Zr3Nb3N4 (R32) | PET-OMAD-S (machine-learned potential) | ΔHf -1.45 eV per atom
LiBC4As4 (P-43m) | DFT-HSE06 | ΔHf 1.08 eV per atom
Sc2ZnAl (P4/mmm) | SG4 | ΔHf -0.43 eV per atom
Ta2NbAu (P4/mmm) | DFT-r2SCAN | ΔHf -0.06 eV per atom